Simulation summary

We ran LDA on an atomically thin sheet of Sn₂TeSe₆ and found that its electron affinity is 5.29 eV.